Task: estimate the r²SCAN result for Bi3O3S [P-31m].
Answer: shear modulus G 24 GPa and Young's modulus of elasticity 67 GPa

Q: What does r²SCAN give for K3Ca2Mo2O8(AsO4) [C2/c]?
A: The shear modulus G is 24 GPa and the Young's modulus of elasticity is 61 GPa.

Task: estimate the r2SCAN+rVV10 result for NbTiSrTl5Se8 [Pc].
Answer: shear modulus G 8 GPa and Young's modulus of elasticity 21 GPa

Task: estimate the GGA-PBEsol result for IrO2 [Pbcn].
Answer: shear modulus G 98 GPa and Young's modulus of elasticity 261 GPa

Q: What does GGA-PBEsol give for Zr4CN3 [I4/mmm]?
A: The shear modulus G is 171 GPa and the Young's modulus of elasticity is 421 GPa.

Q: What does r²SCAN give for BaGa4Te7 [Pmn21]?
A: The shear modulus G is 10 GPa and the Young's modulus of elasticity is 26 GPa.

Q: What does r²SCAN give for Mo5Si2As [I4/mcm]?
A: The shear modulus G is 87 GPa and the Young's modulus of elasticity is 232 GPa.

Task: estimate the r²SCAN result for Ru4Co2V2Ta3TiCaSb7 [R3m].
Answer: shear modulus G 61 GPa

Task: estimate the r²SCAN result for ScGaAl2O6 [Pna21].
Answer: shear modulus G 72 GPa and Young's modulus of elasticity 190 GPa

Q: What does r²SCAN give for TiHf2B4N [R-3m]?
A: The shear modulus G is 231 GPa and the Young's modulus of elasticity is 535 GPa.

Task: estimate the r2SCAN+rVV10 result for pyrite-type IrTe2.
Answer: shear modulus G 63 GPa and Young's modulus of elasticity 161 GPa

Q: What does r²SCAN give for AlTlO3 [P6_3/mmc]?
A: The shear modulus G is 72 GPa and the Young's modulus of elasticity is 190 GPa.

Task: estimate the r²SCAN result for OsIr2Te6 [Pnma].
Answer: shear modulus G 60 GPa and Young's modulus of elasticity 152 GPa

Q: What does r²SCAN give for Ga2ZnGeP4 [I-42m]?
A: The shear modulus G is 57 GPa and the Young's modulus of elasticity is 139 GPa.

Q: What does r²SCAN give for Be2Co [P-62m]?
A: The shear modulus G is 119 GPa and the Young's modulus of elasticity is 294 GPa.

Q: What does r2SCAN+rVV10 give for PdSbTe [P2_13]?
A: The shear modulus G is 37 GPa and the Young's modulus of elasticity is 99 GPa.

Task: estimate the r2SCAN+U result for Bi5V3O15 [P1].
Answer: shear modulus G 36 GPa and Young's modulus of elasticity 89 GPa

Task: estimate the r2SCAN+rVV10 result for AlMnSi [I4mm].
Answer: shear modulus G 156 GPa and Young's modulus of elasticity 368 GPa

Task: estimate the r2SCAN+rVV10 result for SnSb2Te4 [R-3m].
Answer: shear modulus G 22 GPa and Young's modulus of elasticity 55 GPa

Task: estimate the r²SCAN result for Nb2ON2F [P-1].
Answer: shear modulus G 92 GPa and Young's modulus of elasticity 243 GPa

Q: What does r²SCAN give for SnGa2Be2O7 [Cmc2_1]?
A: The shear modulus G is 72 GPa and the Young's modulus of elasticity is 190 GPa.

Task: estimate the r²SCAN result for YTb5N4 [P-3m1].
Answer: shear modulus G 48 GPa and Young's modulus of elasticity 123 GPa

Task: estimate the r2SCAN+rVV10 result for (C2H6)(CH4)(HCl)2(PCl2F) [P-1].
Answer: shear modulus G 2 GPa and Young's modulus of elasticity 6 GPa

Task: estimate the r²SCAN result for Nb3HfO6 [R-3].
Answer: shear modulus G 69 GPa and Young's modulus of elasticity 181 GPa